{"formula": "2H-MoSe2", "sg": "P63/mmc", "case": "Zr on Mo's site, in the growth that favours it most, with chemical potentials relative to the elements of -2.45 eV for Zr and 0 eV for Mo", "xc": "r2SCAN+rVV10 with HSE06 band edges", "remark": "a lower state may be missing; not checked against measurements", "E_form at the VBM (q = 0) [eV]": 1.53}
{"formula": "4H-silicon carbide", "case": "B_Si–O_i, 4H polytype, charge 0, spin 1/2, on the hexagonal site of Si, about C1 symmetry, nucleus: C with 3 Si at 1.82 to 1.86 Å, with the most spin", "xc": "HSE06", "carbon-13 contact hyperfine coupling [MHz]": 89.4, "dipolar ¹³C hyperfine coupling constant T (A∥ = a_iso + 2T) [MHz]": 63.2, "net unpaired spin inside the atomic Voronoi polyhedron [electrons]": 0.680, "s-orbital spin population in the atom's PAW sphere [electrons]": 0.025, "atomic p spin population ρp (PAW sphere) [electrons]": 0.356}
{"formula": "gaseous LaF", "case": "name: lanthanum monofluoride", "xc": "ωB97M-V//ωB97X-D3(BJ)", "remark": "spin-contaminated", "AIE [eV]": 5.51}
{"formula": "tungstenite (tungsten disulfide)", "sg": "#194", "case": "point defect Ag_i, with the pure elements as reservoirs", "xc": "r2SCAN+rVV10 with HSE06 band edges", "remark": "a lower state may be missing; not checked against measurements", "E_form (EF at midgap) [eV]": 2.13, "thermodynamically stable charge state at EF = E_VBM + Eg/2 [e]": 1}
{"formula": "a-Si3N4 with 4.3 NH2/nm² and 4.3 NH/nm²", "case": "tricarbonyl(trimethylenemethane)ruthenium adsorbed on a full inhibitor layer of benzotriazole (bound by benzotriazole + NH2* → C6H4N3* + NH3; 3.4 per nm²), less one molecule per cell,, 1.16 nm² cell, gas at 10 Pa", "xc": "transition-state theory on rev-vdW-DF2//r2SCAN+rVV10", "remark": "not checked against measurements; one patch of a glass that a learned potential made; the slab has a lower form; with estimated vibrations", "log₁₀ of the equilibrium fractional surface coverage of the undissociated molecule at 250 °C, reactions excluded": -8.6}
{"formula": "non-crystalline SiO2 with 4.1 surface OH groups per square nanometer", "case": "reaction O-H* + MoCl5 → O-MoCl4* + HCl at a full inhibitor layer of trimethoxy(propyl)silane (bound by Si(nPr)(OMe)3 + H* → SiC5H13O2* + CH4O; 2.8 per nm²), 1.45 nm² cell, gas at 10 Pa", "xc": "transition-state theory on HSE06-D3(BJ)//r2SCAN+rVV10", "remark": "not checked against measurements; a higher saddle may lie on the way; one patch of a glass that a learned potential made; the slab has a lower form; with estimated vibrations", "base-10 logarithm of the per-site net rate in s⁻¹ at 250 °C, assuming no competing reactions": -25.2, "base-10 logarithm of the per-site net rate in s⁻¹ at 400 °C, assuming no competing reactions": -19.8, "base-10 logarithm of the per-site net rate in s⁻¹ at 550 °C, assuming no competing reactions": -16.2}
{"formula": "cubic Nb (niobium)", "sg": "#229", "case": "[1-11] step on the (110) surface, unreconstructed, one layer high, from the vicinal (6 5 -1) surface with terraces 14.8 Å wide", "xc": "PBEsol", "remark": "such dipoles came out smaller than the few measured ones", "electric dipole moment of one repeat length of step (positive for work function change ΔΦ < 0) [D]": 0.279}
{"formula": "SiICH2CHCH2 adsorbed on Ni-terminated δ-Ni2Si(100) (axes b < a < c)", "xc": "rev-vdW-DF2", "Si–I bond distance in the adsorbate [Å]": 2.70}